Ag2AlInO4 in C2/m, #12 / r²SCAN / shear modulus (Hill average) 44.73 GPa / Young's modulus (Hill average) 121.7 GPa / highest zone-centre vibration of the computed cell 660.4 cm⁻¹ / energy of mixing from AgAlO2 and AgInO2 in the R-3m structure 59.18 meV/atom / Poisson's ratio (Hill average) 0.360 / longitudinal speed of sound in a polycrystal 5.481 km/s
Co2NiZnN in P4/mmm, #123 / PET-OMat-S (machine-learned potential) / shear modulus (Hill average) 84.58 GPa / Young's modulus (Hill average) 220.2 GPa / elastic constant C11 336.0 GPa / elastic constant C12 95.99 GPa / elastic constant C13 115.0 GPa / elastic constant C33 342.6 GPa
W2MoSi in Ama2 / PET-MAD-S 1.6 (machine-learned potential) / shear modulus (Hill average) 142.9 GPa / Young's modulus (Hill average) 359.1 GPa / Poisson's ratio (Hill average) 0.256 / longitudinal speed of sound in a polycrystal 5.619 km/s / transverse speed of sound in a polycrystal 3.216 km/s / elastic Debye temperature 433.5 K
KNaIn2Si2 in P4mm / GGA-PBEsol / shear modulus (Hill average) 11.74 GPa / Young's modulus (Hill average) 31.07 GPa / elastic constant C11 51.73 GPa / elastic constant C12 34.50 GPa / elastic constant C13 16.16 GPa / elastic constant C33 38.10 GPa